DFT results

| Compound | Space group | Case | Theory | Remark | Result |
|---|---|---|---|---|---|
| Rh₅PtAl₆ | Cmmm | neutral missing Rh atom (site 3 of 3), 36-atom cell | DFT-PBEsol | - | density of states within about 0.4 eV of the Fermi energy 0.315 states/eV per atom |
| Mg₂Ag₂In | P4/mbm | - | MS-B86bl | doubtful | density of states within about 0.4 eV of the Fermi energy 0.261 states/eV per atom |
| Zr₂PdSi₂ | Immm | neutral Pd-on-Si antisite, 35-atom cell | HSEsol | - | density of states within about 0.4 eV of the Fermi energy 0.457 states/eV per atom |
| Ba3SrAg | Pm-3m | Pd substituting for Ag, 14.3% Pd | WC | - | density of states within about 0.4 eV of the Fermi energy 0.782 states/eV per atom |
| VIr₃ | Pm3̄m | Mg substituting for vanadium, 25% Mg | r2SCAN+SOC | - | density of states within about 0.4 eV of the Fermi energy 0.685 states/eV per atom |
| VCu₅Al₂ | Pmmm | - | DFT (r2SCAN) | - | density of states within about 0.4 eV of the Fermi energy 0.286 states/eV per atom; largest on-site spin moment 1.981 μB |
| SrCaCoMoO₆ | I4̄ | - | DFT-PBEsol | - | density of states within about 0.4 eV of the Fermi energy 0.354 states/eV per atom; largest on-site spin moment 2.556 μB |
| Rh₅Pt₂ | I4/mmm | neutral missing Rh atom (site 3 of 3), 35-atom cell | r2SCAN+SOC | - | density of states within about 0.4 eV of the Fermi energy 1.371 states/eV per atom |
| Zr₃Co₂PdAl₃ | P31m | - | MN15-L | - | density of states within about 0.4 eV of the Fermi energy 0.550 states/eV per atom |
| trisilver arsenate (Ag₃AsO₄) | P4̄3n | Fe substituting for As, 1 in 4 | DFT (r2SCAN) | - | density of states within about 0.4 eV of the Fermi energy 0.167 states/eV per atom; spin polarization P close to the Fermi level 71.80 %; net μ_spin per cell 2.985 μB; largest on-site spin moment 2.474 μB |
| Mg2AuAg | Fm-3m | - | MS0 | - | density of states within about 0.4 eV of the Fermi energy 0.267 states/eV per atom |
| Au₃GaAl₂ | P2₁/m | - | r2SCAN+D3(BJ)-ATM | - | density of states within about 0.4 eV of the Fermi energy 0.253 states/eV per atom |